DFT results

## monoclinic InPS$_4$ (C2/m)
r2SCAN+rVV10 shifted to the HSE06 gap results
calculated onset above band gap: 0.42 eV
onset of direct absorption at 10 per μm: 3.39 eV
direct absorption at 589 nm: 0.00 per μm
efficiency of an ideal solar cell 0.5 μm thick by direct absorption: 7.3 %

## monoclinic Hf$_2$CoIrBi$_2$ (Pm)
r2SCAN shifted to the HSE06 gap results
calculated onset above band gap: 0.10 eV
onset of direct absorption at 10 per μm: 1.90 eV
direct absorption at 589 nm: 14 per μm
efficiency of an ideal solar cell 0.5 μm thick by direct absorption: 25.7 %